Crystal  Symmetry  Method  DOS at the Fermi level [per eV per atom]
Mn$_4$GaSiC$_2$  P-6m2  r2SCAN meta-GGA  0.44
CaCo$_2$Ga  R-3m  r2SCAN meta-GGA  0.37
Sc$_6$CuZn$_3$  P2$_1$/m  r2SCAN meta-GGA  0.77
Hf4NbZn5  P4/mmm  r2SCAN meta-GGA  0.22
Ba$_2$Ag$_6$ZnSn  R-3m  r2SCAN meta-GGA  0.33
Ba$_3$RhPd  P2$_1$/m  r2SCAN meta-GGA  0.58
Re$_7$B$_3$  P6$_3$mc  r2SCAN meta-GGA  0.47
Ba$_2$ScAg$_3$Bi$_4$  P-4m2  r2SCAN+rVV10  0.42